Simulation summary

The reaction Ru(C6H6)(chd) → C12H13Ru* + H* (by C-H scission; Ru(C6H6)(chd) = (benzene)(1,3-cyclohexadiene)ruthenium) on bare Mo(110) (1.12 nm² cell) was studied in RPBE//r2SCAN+rVV10 (remark: r2SCAN+rVV10 missed its lab check on barriers; crowded by its periodic images; the adsorbed molecule has a nearly broken bond), where its reaction barrier from the adsorbed state equals 1.52 eV.